Simulation summary

r2SCAN run on a Σ13(134) grain boundary in Mo finished: grain boundary formation energy = 1.95 J m⁻², grain boundary expansion = 0.276 Å, resistance-area product = 0.7552 fΩ m²
PET-MAD (a learned potential) run on chemisorbed oxygen on Ru(0001) dosed at 400 K with 30 L of O2 finished: adsorption energy E_ads of the final O adatoms = -2.10 eV, integral adsorption energy per O atom = -3.14 eV
PET-MAD (a learned potential) run on a Σ5(310) grain boundary in Cu, second form, with its tight atom taken out finished: ΔE_seg per defect = -1.61 eV, grain boundary formation energy = 0.943 J m⁻², grain boundary expansion = 0.298 Å